First-principles data

NbCo2 in P63/mmc, -0.5% uniaxial strain along [0001] by HISS → net spin moment 1.5 Bohr magnetons per atom
NiPtFe4 in Cmmm, ε_biax = +1.6% in the (001) plane, all other strains zero by DFT (r2SCAN) → net spin moment 2.1 Bohr magnetons per atom